Computed values

diffusion of the Sc self-interstitial along the coincidence interface of Al3Sc(111) with N-terminated WC-type TaN(0001), matched at 1:4 surface cells, rotated by 0°, TaN strained by -1.6% and -1.6% by r2SCAN (remark: this method missed its lab check; an idealized interface; the defect's lowest form includes an antisite, and might come apart; the defect probably lies lower away from the interface) => segregation energy from the same defect in bulk Al3Sc (negative if bound) -2.06 eV